Computed values

| formula | symmetry | case | functional | remark | result |
|---|---|---|---|---|---|
| Os2B3(10-10) surface | P6_3/mmc | 7.6 Å slab | PBEsol | - | work function 5.27 eV |
| SnGaNi | F-43m | - | HSE06 | - | density of states within about 0.4 eV of the Fermi level 0.268 states/eV per atom |
| Cr2W3V3 | - | slab cut parallel to the (010) plane, ~8 Å thick ({110} of the parent tetragonal lattice) | EV93 | - | density of states within about 0.2 eV of the Fermi level 0.802 states/eV per atom |
| SnAlZn2Ba | I4mm | aluminum-site indium, 1 out of 5 | r2SCAN | - | density of states within about 0.4 eV of the Fermi level 0.325 states/eV per atom |
| ScCr2Te4 | C2/m | - | SevenNet-0 (machine-learned potential) | without LO-TO splitting | highest zone-center phonon 197 cm⁻¹ |
| NiSr8Ba6 | R-3 | - | MACE-MPA-0 (machine-learned potential) | - | lowest optical phonon at the zone centre (negative if imaginary) 39.60 cm⁻¹ |
| dibarium silicide(010) surface | Pnma | 10.5 Å slab | PBEsol | - | electron affinity 2.05 eV |
| Fe2CoAl | F-43m | - | SOGGA | doubtful: the average over energy may be far from the value at the Fermi level itself, and can even change the other way | spin polarisation near the Fermi level -12.55 % |
| ZnIr2Cr | P4/mmm | neutral zinc-on-chromium antisite, 32-atom host supercell, chemical potentials taken from the elemental phases | MACE-MPA-0 (machine-learned potential) | - | formation energy 0.84 eV |
| Mo2Ti(10-11) surface | P-3m1 | 8.9 Å slab | r²SCAN+rVV10+SOC | - | density of states within about 0.2 eV of the Fermi level 1.171 states/eV per atom |
| Hf2Ti3C2N3 | Imm2 | neutral nitrogen vacancy (site 2 of 3), 50-atom host supercell, chemical potentials taken from the elemental phases | HSE06 | doubtful: it includes the strain energy of another functional's geometry | formation energy 2.52 eV |
| Pd3In | Pm-3m | - | MS2 | - | density of states within about 0.4 eV of the Fermi level 0.758 states/eV per atom |
| GaSrNaF6 | P312 | - | r2SCAN | - | computed widest gap near the Fermi level 7.163 eV; computed gap between filled and empty levels 7.163 eV |
| NiFeCu2Zr8 | P422 | - | EAM (force field) | - | volume 18.0 Å³ per atom |
| Ir3Sc2Y | P4/mmm | - | r2SCAN | - | volume 17.7 Å³ per atom |
| Zr3O(11-20) surface | P6_322 | 8.4 Å slab | SevenNet-0 (machine-learned potential) | - | surface energy 1.84 J/m² |
| β-polonium(0001) surface | - | 12.6 Å slab | HSE06 | doubtful: it includes the strain energy of another functional's geometry | surface energy 0.52 J/m² |
| Pt8Y3Ca | P3m1 | - | HSE06 | - | density of states within about 0.4 eV of the Fermi level 0.446 states/eV per atom |
| ZnWO4 | - | (001) film, about 8 Å thick ({101} on the underlying tetragonal axes), with S for the outermost O | PBEsol | - | computed band gap 1.10 eV |
| NbIr3 | Pm-3m | Ag substituting for Nb, 12.5% Ag | r2SCAN | - | density of states within about 0.4 eV of the Fermi level 0.549 states/eV per atom |
| Sc3SiTe2(010) surface | C2/m | 6.0 Å slab | SG4 | - | density of states within about 0.2 eV of the Fermi level 0.632 states/eV per atom |
| In4P2AsSb | P-4m2 | antimony-site silicon, 1 out of 4 | HSEsol | doubtful | net spin moment of the cell 0.999 μB; largest spin moment on one atom 0.153 μB |
| Ir2Ti2SiGe | P-6m2 | - | PBEsol | - | elastic Debye temperature 389.0 K |
| PdPtCo3 | R3m | - | SevenNet-0 (machine-learned potential) | - | shear modulus (Hill average) 61.69 GPa; Young's modulus (Hill average) 165.1 GPa; elastic constant C11 301.4 GPa; elastic constant C12 146.3 GPa; elastic constant C13 95.19 GPa; elastic constant C33 262.4 GPa |